DFT results

* a-InGaZnO4 (cooling rate 3 K/ps), Zn atom (bonded to 5 O at 1.92 to 2.29 Å), non-defective cell, melt-quench realization 2: HSE06 on r²SCAN geometries (remark: such values missed their lab check; a learned potential made the glass; the sign means little, as η is near 1) zinc-67 quadrupolar coupling C_Q -25.8 MHz
* methylated a-SiO2 slab modeling SiOCH, bearing 2.8 Si-CH3 groups and 1.4 OH groups per nm², bis(ethylcyclopentadienyl)ruthenium adsorbed on a full inhibitor layer of (dimethylamino)dimethyl(octyl)silane (bound by SiMe2(nOct)(NMe2) + H* → SiC10H23* + C2H7N; 0.7 per nm²), 1.45 nm² surface unit cell: transition-state theory on optB88-vdW//r²SCAN+rVV10 (remark: not checked against measurements; one patch of a glass that a learned potential made; the slab may have a lower form; with estimated vibrations) Arrhenius parameter E_a of molecular desorption at 250 °C 0.81 eV, base-10 logarithm of the rate constant for desorption of the intact molecule in s⁻¹ at 150 °C 8.5, base-10 logarithm of the rate constant for desorption of the intact molecule in s⁻¹ at 250 °C 10.4, base-10 logarithm of the rate constant for desorption of the intact molecule in s⁻¹ at 350 °C 11.6